Calculated properties

Calculations on Cr incorporated on the Zn sublattice (Cr_{Zn}) in GaInZnO₄ (space group #160) (ordered model, charge +2, 2 unpaired electrons) with HSE06 hybrid DFT (remark: its small supercell probably lowers the symmetry) yield a Cr–O distance to the 3 nearest O neighbors of 1.79 Å, a Cr–O stretching force constant for the 3 nearest O neighbors of 15.2 eV/Å², a Cr–O distance (4th nearest O atom) of 1.88 Å, a spring constant along the line from chromium to the 4th closest oxygen atom of 6.3 eV/Å², a Cr–O distance (5th nearest O atom) of 2.20 Å and a spring constant along the line from chromium to the 5th closest oxygen atom of -1.6 eV/Å².
Calculations on Cr on Mg's site in MgO (space group Fm-3m) (charge +1, 3 unpaired electrons) with r2SCAN meta-GGA yield a Cr–O distance to the 6 nearest O neighbors of 2.03 Å and a Cr–O stretching force constant for the 6 nearest O neighbors of 4.1 eV/Å².